{"compound": "indium zinc oxide (amorphous, 5 In per 1 Zn)", "system": "In atom (bonded to 6 O; 2.69 Å from the defect) at interstitial H (charge +1; as a hydroxyl; nearest metals In at 2.7 Å, Zn at 2.7 Å, In at 2.8 Å, In at 2.9 Å and In at 3.2 Å)", "method": "r2SCAN", "remark": "such values missed their lab check, which had only other elements; a learned potential made the glass; includes a lasting rearrangement of the glass", "C_Q(¹¹⁵In) [MHz]": -176, "η_Q": 0.77}
{"compound": "ferroelectric t-PbTiO3(001) (P4mm) between (001)-oriented rhodium plates with no voltage across them", "system": "TiO2-terminated bottom, PbO-terminated top, 16 cation monolayers, fcc Rh electrodes strained to match the film, abrupt single-domain supercell, polarization pointing toward the top electrode", "method": "spin-polarized r2SCAN+rVV10 on geometries relaxed without spin", "remark": "the same calculation in HSE06 missed its lab check", "n-type Schottky barrier with polarisation pointing away from the interface [eV]": 0.91, "E_C − E_F at the interface that the polarisation points towards [eV]": 0.90, "hole barrier height for polarization directed away from the interface [eV]": 1.13, "Schottky barrier for holes Φ_Bp (P toward the contact) [eV]": 1.14}
{"compound": "Si(111)-(2×2) with adatoms and rest atoms, originally bare, with an adsorbed HF density of 7.8 nm⁻²", "system": "1.53 nm² surface cell", "method": "r2SCAN+rVV10", "remark": "a rebuilt layer, which a real surface needn't reach; from a provisional projection", "average ICOHP of the intact Si–Si back bonds before surface modification, for a lifted surface Si that binds 3 added F [eV]": -5.29, "mean ICOHP of unbroken backbonds to Si after surface modification (lifted surface Si bound to 3 of the added F atoms) [eV]": -6.04}
{"compound": "Cl loss from Si2Cl6* to give SiCl2SiCl3* and Cl* on the Si-terminated (10-12) facet of TaSi2 already carrying 5.2 I adatoms per nm²", "system": "surface cell area 1.53 nm²", "method": "RPBE//rev-vdW-DF2", "remark": "the saddle has no imaginary mode on a rigid slab; it binds differently on the clean surface", "difference in gas-referenced transition-state energy between the covered and clean surfaces (covered − clean) [eV]": 1.62}
{"compound": "monoclinic hafnium(IV) oxide", "space_group": "P2_1/c", "system": "Sn_Hf-In_Hf, charge 0, spin 1/2, about C1 symmetry, nucleus: O with 3 Hf at 2.04 to 2.19 Å, 2.68 Å from the atom with the most spin", "method": "HSE06", "remark": "a lower, rearranged state exists; the sign means little, as η is near 1", "C_Q(¹⁷O) [MHz]": -1.56, "quadrupolar asymmetry parameter η_Q": 0.96}
{"compound": "α-cristobalite SiO2(101) surface with 4.9 single silanol groups per nm²", "system": "band of the Si-O stretch of OH bonded to In and Si (one mode per cell) at the reacting site after the step O-H* + InMe3 → O-InMe2* + CH4, cell area 1.6 nm²", "method": "rev-vdW-DF2", "remark": "not checked against measurements; the product may have lower forms", "infrared band strength per cell for out-of-plane polarisation [km/mol]": 56}
{"compound": "Al(C2H5)3 adsorbed on Al-terminated RuAl(100) precovered with 1.9 chd per nm²", "system": "1.61 nm² cell, chd: 1,3-cyclohexadiene", "method": "RPBE//rev-vdW-DF2", "remark": "the same calculation in rev-vdW-DF2 missed its lab check on clean surfaces", "adsorption energy E_ads (negative = bound) [eV]": 0.29}
{"compound": "Cl2 on hydroxylated wz-ZnO(0001) with 5.6 nm⁻² bridging OH", "system": "coverage 0.92 per nm², reacted: split into Cl (on Zn) and Cl (on O and Zn), 1 Cl-Cl bond opened", "method": "r2SCAN+rVV10", "remark": "not checked against measurements; the slab has an unscreened polarization field; other products may be lower", "reactive adsorption energy from the gas (negative if exothermic) [eV]": -2.29}
{"compound": "O vacancy in the vicinity of the a-Al2O3/a-HfO2 interface", "system": "layer: amorphous Al2O3, distance from interface 1: 3.0 Å, bonded atoms: 3 Al", "method": "HSE06", "remark": "one site in one model; a metastable level; not converged with the cell's size; this method missed its lab check", "E_t − E_v (+1/0), a-HfO2 [eV]": 3.90, "conduction band minimum of amorphous HfO2 minus the (+1/0) charge transition level [eV]": 1.66, "E_t − E_v (+1/0), a-Al2O3 [eV]": 3.94, "conduction band minimum of amorphous Al2O3 minus the (+1/0) charge transition level [eV]": 1.50}
{"compound": "Al(CH3)2Cl* → Al(CH3)Cl* + CH3* on D0₂₃ ZrAl3(110) (Al-terminated)", "method": "rev-vdW-DF2", "remark": "this method puts whole depositions too far uphill", "ΔE_rxn (species adsorbed separately) [eV]": -0.04}
{"compound": "monoclinic zirconium(IV) oxide", "system": "Ag_Zr, charge -2, spin 1/2, about C1 symmetry, nucleus: O with 4 Zr at 2.12 to 2.28 Å, 4.49 Å from the atom with the most spin", "method": "HSE06", "PAW-sphere p spin population of the atom [electrons]": 0.009}
{"compound": "4H-SiC", "space_group": "P63mc", "system": "P on Si's site next to vanadium (V, which isn't a vacancy) on Si's site, 4H polytype, charge 0, spin 1, on the quasi-cubic site of Si and the quasi-cubic site of Si, about C1 symmetry", "method": "PBEsol on HSE06 geometries", "total carbon spin population [electrons]": 0.09, "total phosphorus spin population [electrons]": 0.02, "total silicon spin population [electrons]": 0.20, "total vanadium spin population [electrons]": 1.69}